Computed values

Calculations on SiBr3N(CH3)2 adsorbate on the Si-terminated (021) surface of ZrSi2 (axis setting c < a < b) with rev-vdW-DF2 yield a C-N bond length within the adsorbate of 1.47 Å, a N-Si bond length within the adsorbate of 1.72 Å and a longest Si-Br bond length within the adsorbate of 2.23 Å.